Simulation summary

According to DFT-r2SCAN, the (010) surface of EuNiGe2 (Cmcm) has a r2SCAN final-state (FS) energy of CH₄ split into neighbouring adsorbates of -0.54 eV and a r2SCAN energy change on adsorption of CH₄ without dissociation of -0.07 eV.
At the DFT-r2SCAN level, the (0001) surface of EuCu5 (P6/mmm) shows a r2SCAN final-state (FS) energy of CH₄ split into neighbouring adsorbates of -0.12 eV and a r2SCAN energy change on adsorption of CH₄ without dissociation of -0.19 eV.